r²SCAN predicts that SrAuAl2 (space group Cmcm) has a partial DOS of Sr 4d states at E_F per eV and Sr atom of 0.44, a partial DOS of Au 5d states at E_F per eV and Au atom of 0.068 and a partial DOS of Al 3p states at E_F per eV and Al atom of 0.35.
r²SCAN+U predicts that Ba2CuIr3O12 (space group P-1) has a worst-axis resistivity scaling figure of merit ρ_0 × λ of 101 ×10⁻¹⁶ Ω m² and a degree of transport spin polarisation of -43 %.
r²SCAN+rVV10 gives Ga3AsTe3 (space group Pmn21) a formation energy per atom of -0.38 eV/atom.
r²SCAN+rVV10 gives UI2Br2 (space group C2/c) an average electron effective mass of 5.00 m_0.
r²SCAN predicts that CuZn2 (space group C2/m) has a plasma energy of 8.80 eV, a √⟨v_F²⟩ of 12.7 ×10⁵ m/s, an interconnect figure of merit ρλ of 8.37 ×10⁻¹⁶ Ω m², a ħω_p,min of 8.35 eV, a max. plasma freq. of 9.07 eV and a resistivity × MFP along the best axis of 7.75 ×10⁻¹⁶ Ω m².
r²SCAN gives Ca3Mn2Cu2As4 (space group P-3m1) an EFG V_zz (Mn) of -0.91 ×10²¹ V/m², a (V_xx − V_yy)/V_zz at the Mn site of 0.00, an absolute value of the nuclear quadrupole coupling constant of manganese of 7.25 MHz, a highest Mn NQR frequency of 2.17 MHz, an EFG V_zz (Cu) of 9.22 ×10²¹ V/m² and a (V_xx − V_yy)/V_zz at the Cu site of 0.00.
r²SCAN predicts that Nb5Ru10ZnB4 (space group P4/m) has an incompressibility of 278 GPa.
r²SCAN+rVV10 gives RbLiAl2Cl8 (space group R-3) an absolute value of the nuclear quadrupole coupling constant of lithium of 0.0083 MHz, a highest Li NQR frequency of 0.0041 MHz, an EFG V_zz (Al) of 0.084 ×10²¹ V/m², a (V_xx − V_yy)/V_zz at the Al site of 0.00, an absolute value of the nuclear quadrupole coupling constant of aluminum of 0.298 MHz and a highest Al NQR frequency of 0.089 MHz.